Computed values

Within r²SCAN, Cu$_2$Bi$_2$O$_2$SeS in P4mm, tetragonal is found to have a powder d of 2.25 pm/V, a largest d with pump and harmonic polarised alike of 5.45 pm/V and a Miller ratio of 0.002 pm/V.
BaZrAs$_2$O$_8$ in C2/m, monoclinic was studied in r²SCAN, where its formation energy equals -2.39 eV per atom.
Within r²SCAN and HSE06, BiSr$_4$O$_7$ in P2$_1$, monoclinic is found to have a largest longitudinal e of 0.24 C/m², a largest longitudinal d of 1.9 pC/N, a largest shear d of 6.3 pC/N, a size of hydrostatic d of 2.3 pC/N, a largest longitudinal g of 14.1 mV m/N and a largest thickness coupling k2 of 0.3 %.
Within r²SCAN, epsilon-Ag2V4O11 in C2/m (at 300 K) is found to have a cubic forces at classical thermal displacements percent of harmonic of 15, a four phonon percent of heat carrying phonons scattering of 16 and a tunnelling percent of conductivity of 34.
Electrons as charge carriers in BiSr$_3$As in Pmmn, orthorhombic was studied in HSE06 + SOC, where its Seebeck coefficient at 600 K (doping 1e+18 per cm³) equals -505 μV/K, its Seebeck coefficient at 600 K (doping 1e+19 per cm³) equals -322 μV/K, its Seebeck coefficient at 600 K (doping 1e+20 per cm³) equals -186 μV/K and its Seebeck coefficient at 600 K (doping 1e+21 per cm³) equals -103 μV/K.
Within HSE06 + SOC, electrons as charge carriers in SnAlSe$_2$ in I4/mcm, tetragonal is found to have a Seebeck coefficient at 900 K (doping 1e+18 per cm³) of -5 μV/K, a Seebeck coefficient at 900 K (doping 1e+19 per cm³) of -5 μV/K, a Seebeck coefficient at 900 K (doping 1e+20 per cm³) of -5 μV/K and a Seebeck coefficient at 900 K (doping 1e+21 per cm³) of -2 μV/K.
Electrons as charge carriers in In$_8$PtO$_8$ in Fm$\bar{3}$m, cubic was studied in HSE06 + SOC, where its Seebeck coefficient at 900 K (doping 1e+18 per cm³) equals -405 μV/K, its Seebeck coefficient at 900 K (doping 1e+19 per cm³) equals -216 μV/K and its Seebeck coefficient at 900 K (doping 1e+20 per cm³) equals -77 μV/K.
Cd2GeP4 in Pnma was studied in r²SCAN, where its rms displacement at 298 K (Cd, a) equals 0.122 Å, its rms displacement at 298 K (Cd, b) equals 0.125 Å, its rms displacement at 298 K (Cd, c) equals 0.104 Å, its rms displacement at 298 K (Ge, a) equals 0.097 Å, its rms displacement at 298 K (Ge, b) equals 0.083 Å and its rms displacement at 298 K (Ge, c) equals 0.089 Å.